First-principles data

formula; space group; system; functional; remark; result
the reaction CH3CH2I* → CH3CHI* + H* on Rh(111) precovered with 1.9 acac per nm²; -; 1.57 nm² cell, acac: acetylacetonate; harmonic transition-state theory on rev-vdW-DF2; "this method missed its lab check on clean surfaces' barriers; any barrier to entering the layer is left out"; log10 of the reactive sticking probability at 300 °C, assuming no blocking by the layer -0.3
cubic PtAl2; No. 225; free-standing 2.92 nm thick (110) film, 14-layer slab at 300 K, current in the [001] direction; r²SCAN; not checked against measurements; "Sharvin conductance per width G_Sh/W at a Fermi-level offset of -0.2 eV 27.8 G₀/nm; Sharvin conductance per width G_Sh/W at a Fermi-level offset of -0.1 eV 27.9 G₀/nm; Sharvin conductance per width G_Sh/W at a Fermi-level offset of +0.1 eV 25.2 G₀/nm; Sharvin conductance per width G_Sh/W at a Fermi-level offset of +0.2 eV 27.0 G₀/nm"
Si-Si bond cleavage in SiH2(SiH3)-SiH3 (a cluster model of silicon) by HF2⁻ in aqueous solution; -; 1 further explicit water, etchant at 1 mol/L, associative path; r²SCAN-D4/SMD//B3LYP-D4; "this method missed its lab check; the change with temperature is unreliable; with so few waters the barrier may be far off"; log10 of the reaction rate per bond in 1/s from the Eyring equation at 80 °C with 1 M etchant -3.4
α-quartz SiO2; No. 154; O vacancy defect adjacent to a H interstitial (Vac_{O}–H_{i}), μ_tot(q = +3) = 0 μB, μ_tot(q = +2) = 1 μB; DD-r²SCAN; "one charge is never the lowest (negative U); the pair isn't bound at some charges; an unsure charge correction; such values missed their lab check"; "E_em^vert (e⁻ capture, initial q = +3) 3.09 eV; E_abs for electron photoemission to the conduction band from q = +2 (vertical) 7.94 eV; vertical optical emission energy, defect to valence band, charge +2 before capture 2.64 eV; Franck-Condon photoionization energy for hole release from charge +3 7.49 eV"
MgO; -; Ti at the Mg position adjacent to a H interstitial (Ti_{Mg}–H_{i}), most favourable atomic arrangement for each defect charge; DD-r²SCAN; "the supercell may bias an open shell's anisotropy; not checked against measurements"; "P_min (q = 0), lowest principal value of the elastic dipole tensor P_ij (P > 0 for expansion) 7.4 eV; middle principal value of the elastic dipole tensor P_ij at q = 0 (positive = expands the crystal) 10.1 eV; maximum eigenvalue of the elastic dipole tensor P_ij for q = 0 (positive = expansive) 10.1 eV"
half a monolayer of O in threefold-hollow sites on Mo(110), 2×1; -; band of the torsion of CH3 bonded to N (one mode per cell) at the reacting site after the step SiMe3(NMe2) → SiMe3* + NMe2*, 1.1 nm² per periodic cell; GGA-PBEsol; "such values missed their lab check in r2SCAN+rVV10; the product may have lower forms"; harmonic vibrational frequency 319 cm^-1
perovskite SrZrO3 with 1 In for Zr and 1 Nb for Zr in 8 formula units; -; lowest arrangement found, stress-free, space group P-1, pseudocubic axes a ≤ b ≤ c; PBEsol on r²SCAN+rVV10 geometries; not checked against measurements; "mean Born effective charge Z*_aa of O -2.76 e; average Born effective charge of O along the b axis -2.77 e; site-averaged BEC of O along c -2.78 e"
Pd on Ru's site in amorphous Ru50Zr50; -; mean over sites; PBEsol on r²SCAN geometries; "not checked against measurements; a learned potential made the glass; sites were chosen for an easy hop of the host's atom"; "E_bind to an adjacent Ru vacancy (> 0 for attraction) -0.02 eV; migration energy for exchange with a neighbouring Ru vacancy 0.84 eV"
monoclinic HfO2; -; Si at the Hf position adjacent to W at the Hf position (Si_{Hf}–W_{Hf}), charge 0, spin 1, about C1 symmetry, nucleus: Hf with 7 O at 2.03 to 2.30 Å, 3.32 Å from the atom with the most spin; DD-PBE0 on HSE06 geometries; -; integrated spin magnetization in the atom's Voronoi volume 0.004 electrons
amorphous multicomponent oxide with In, Ga and Zn cations in a mole ratio of 4:1:1; -; O atom (neighbours Ga at 1.88 Å (which has 5 O), Zn at 1.92 Å (4 O), In at 2.07 Å (5 O)), defect-free, quenched sample 5, rearranged to a lower-energy structure, broadened by 1 eV, energy axis aligned to the experimental ZnO peak; r²SCAN with half a core hole; "not checked against measurements; a learned potential made the glass"; "σ_peak (O K-edge absorption, 1st of 4 peaks) 1.05 Mb; O K-edge absorption cross section at the 2nd of 4 peaks 0.87 Mb; O K-edge XAS peak height (absolute cross section, 3rd of 4 peaks) 0.64 Mb; σ_abs at the 4th of 4 O K-edge maxima 0.58 Mb"
gas-phase dissociative electron attachment e⁻ + BMe2(dmae) → BMe2 + dmae⁻; -; dmae: 2-dimethylaminoethoxo; r²SCAN-D4//ωB97X-D3(BJ); not checked against measurements; minimum energy thermochemically required for the reaction at 0 K 3.84 eV
a-In-Zn-O (cation ratio In:Zn = 1:3); -; "O atom (bonded to 3 In and 1 Zn; 3.60 Å from the defect) at an O vacancy holding one H (charge +1; as H on metal; the missing O was bonded to 3 In and 1 Zn; nearest metals In at 2.0 Å, In at 2.3 Å, Zn at 2.6 Å, In at 2.7 Å and In at 3.6 Å)"; HSE06 on r²SCAN geometries; "such values missed their lab check; a learned potential made the glass"; ¹⁷O quadrupolar coupling constant C_Q -1.93 MHz
an O vacancy with added H near the interface of amorphous La2O3 on amorphous HfO2; -; 0.5 Å into the amorphous HfO2 from interface 1; HISS; "one site in one model; a metastable level in HSE06; the passivant doesn't stay bonded at the defect; includes a wider rearrangement of the stack; the same calculation in HSE06 missed its lab check"; "defect level (+3/+2) above E_V of a-La2O3 4.29 eV; defect level (+2/+1) above E_V of a-La2O3 2.00 eV"
Si; -; substitutional Al adjacent to substitutional N (Al_{Si}–N_{Si}), μ_tot(q = 0) = 0 μB, μ_tot(q = -1) = 1 μB; HISS + one-dimensional multiphonon theory with HSE06 coupling; "one vibration describes it poorly; such values missed their lab check badly, and real capture can be far faster"; direct NMP electron capture cross section, 300 K, charge state 0 4.2e-17 cm²
GaN; -; Fe at the Ga position adjacent to Sn at the Ga position (Fe_{Ga}–Sn_{Ga}), total magnetic moment 5 μB for q = +1 and 4 μB for q = 0, metastable configuration at q = 0; HISS + one-dimensional multiphonon theory with HSE06 coupling; "other routes probably dominate; such values missed their lab check badly, and real capture can be far faster"; "direct NMP electron capture cross section, 300 K, charge state +1 2.8e-19 cm²; hole capture cross section by direct multiphonon emission at 300 K for the defect in charge state 0 2.1e-24 cm²"
4-layer GaS with AbbA CaaC AbbA BccB stacking; -; stacking notation starts at the bottom, capitals mark anions; HSE06 on r²SCAN+rVV10 geometries; not checked against measurements; "VBM at Γ relative to the vacuum level above -6.273 eV; contribution of layer 1 from the bottom to the valence band maximum 13 %; contribution of layer 2 from the bottom to the valence band maximum 37 %; contribution of layer 3 from the bottom to the valence band maximum 37 %; contribution of layer 4 from the bottom to the valence band maximum 13 %; CBM at M vs. vacuum (top surface) -3.717 eV"